First-principles data

With DFT (r2SCAN), we obtain for NbRuPtZn (space group No. 119) a wavelength (dip in reflectance) of 600 nm and a reflectance (dip in reflectance) of 55 %. With DFT (r2SCAN), we obtain for ThRh3 (space group Pm-3m) a wavelength (dip in reflectance) of 460 nm and a reflectance (dip in reflectance) of 13 %. Calculations on HfZrPd (space group No. 107) with DFT (r2SCAN) yield a wavelength (dip in reflectance) of 450 nm and a reflectance (dip in reflectance) of 55 %. With DFT (r2SCAN), we obtain for Ti₂Pd₄Cu₃ (space group No. 12) a wavelength (dip in reflectance) of 570 nm and a reflectance (dip in reflectance) of 53 %.